DFT results

Ti₅VNiPd intermetallic (Pmm2)
functional: PET-OMat-S (machine-learned potential)
remark: without LO-TO splitting
top optical phonon: 306 cm-1

Hf₂ZrTaTi₈ intermetallic (C2/m)
functional: r2SCAN meta-GGA
mean distance from Zr to its 14 nearest neighbours: 3.080 Å
mean distance from Ta to its 14 nearest neighbours: 3.033 Å

Cu₂MnSiSe₄ (I-42m)
functional: SCAN
net moment: 0.6 μB/atom

magnesium cadmium lead oxide (MgCd₃Pb₂O₈) (R-3m)
functional: TASK
mean electron mass: 0.20 m_e

tantalum tungsten molybdenum phosphide (TaWMo₂P₄) (Fmm2)
functional: DFT (PBEsol)
lowest optical phonon at the zone centre (negative if imaginary): 107.9 cm⁻¹
electron-phonon coupling constant λ: 0.273
electrons' mean free path at 300 K: 8.527 nm

Ga₄PAsSb₂ (Pmm2), -0.75% [010] uniaxial strain
functional: HSE06 hybrid DFT
lattice constant a: 4.142 Å
lattice constant b: 8.222 Å
lattice constant c: 5.876 Å
density: 5.214 g/cm³
mean distance to the nearest neighbour: 2.482 Å
shortest distance from As to its first shell of neighbours: 2.492 Å

Sc₂GeSe₄ (C2/m)
functional: r2SCAN meta-GGA
energy of formation: -1.4 eV/atom

CaPdO3 (P6322)
functional: DFT (PBEsol)
remark: without LO-TO splitting
top optical phonon: 609 cm-1

Ta₂CSi (Pmc2₁)
functional: HSE06 hybrid DFT
density of states within about 0.2 eV of the Fermi level: 0.214 states/eV per atom

LaCuZn2 (R3m)
functional: r2SCAN meta-GGA
resistivity from phonons at 300 K (in the basal plane): 31.50 μΩ cm
resistivity from phonons at 300 K (along c): 98.12 μΩ cm
electron-phonon coupling constant λ: 0.823
electrons' mean free path at 300 K: 4.208 nm

Zn₄STe₃ (Amm2)
functional: r2SCAN meta-GGA
lowest optical phonon at the zone centre (negative if imaginary): 45.68 cm⁻¹
mean lattice thermal conductivity at 300 K: 8.678 W/(m K)
mean lattice thermal conductivity at 300 K with a single isotope of each element: 8.969 W/(m K)

gold copper silicide (Au₄CuSi) (Cmmm)
functional: SCAN+rVV10
density of states within about 0.2 eV of the Fermi level: 0.291 states/eV per atom

AuPbAs (R3m)
functional: DFT (PBEsol)
lowest optical phonon at the zone centre (negative if imaginary): 41.62 cm⁻¹

lutetium zirconium oxide (Lu₂ZrO₅) (C2/c)
functional: DFT (PBEsol)
calculated smallest direct gap: 4.172 eV

cadmium zinc oxide (CdZn₆O₇) (R3m)
functional: MACE-MPA-0 (machine-learned potential)
remark: without LO-TO splitting
top optical phonon: 554 cm-1

LaGeTaO6 (P-31c)
functional: r²SCAN+D3(BJ)-ATM
mean electron mass: 1.10 m_e

TaAlRu₃ intermetallic (Cmcm)
functional: r2SCAN meta-GGA
lowest optical phonon at the zone centre (negative if imaginary): 75.07 cm⁻¹

CaCu₂SiO₄ (I-42m)
functional: PBEsol+U+D4
remark: doubtful: it relaxed to a cell whose proportions differ from the given one's by over 8%
volume: 12 Å³/atom

Co₃Al₂ intermetallic (R-3m)
functional: HSE06 hybrid DFT
remark: doubtful
volume: 14 Å³/atom

InB₂As₂Sb (Imm2)
functional: DFT (PBEsol)
elastic Debye temperature: 335.6 K

yttrium monocarbide (R-3m)
functional: HSE03
volume: 16 Å³/atom

Sr2ZnAsSb (P21/m)
functional: MACE-MPA-0 (machine-learned potential)
bulk modulus: 30 GPa

CoPdNi4 (P3m1)
functional: PBEsol+DMFT
largest lasting moment of a d shell in the paramagnet: 1.274 μB
largest instantaneous moment of a d shell: 1.778 μB
mass enhancement of the quasiparticles: 2.653

Y2ZrC3 (I4/mmm)
functional: TPSS
remark: doubtful: it includes the strain energy of another functional's geometry
energy of formation: -0.4 eV/atom